First-principles data

crystal; case; method; remark; Hf 4f7/2 binding energy (referenced to the vacuum level of the adsorbate-free surface, calibrated to one measured line) [eV]
fluorinated monoclinic HfO2(-111), with 18.3 F per nm²; "surface Hf atom (bonded to 3 O and 4 F, and to O of the adsorbate; 2.1 Å below the adsorbate-free surface's top heavy atom) beside intact adsorbed CF3COOH, coverage 0.76 per nm²"; HSE06 ΔSCF on r2SCAN+rVV10 geometries; "its lab check passed, but had no case like this; the surface is metastable, as it has a lower form; its calibration, in a metal, may not carry over; a bond of the surface opens; less sure for a transition metal in a compound"; 25.02